Simulation summary

1. Ca<sub>6</sub>Pd<sub>2</sub>Ge (P-62m, no. 189): GGA-PBEsol lowest Γ-point phonon frequency excluding acoustic modes (imaginary reported as negative) 38.10 1/cm